Simulation summary

r2SCAN+rVV10 shifted to the HSE06 gap run on C20H8F10O4 [P-1] finished: refractive index n at 46° from [100] (λ = 589 nm) = 1.67, principal refractive index at 589 nm (24° from b) = 1.81, index of refraction at 589 nm for light polarized 27° from the c-axis = 1.97
r2SCAN shifted to the HSE06 gap run on Sr2(OH)2IBr [Cm] finished: index of refraction at 589 nm for light polarized 11° from the c-axis = 1.77, index of refraction for b-polarized light (589 nm) = 1.78, refractive index n at 29° from [100] (λ = 589 nm) = 1.78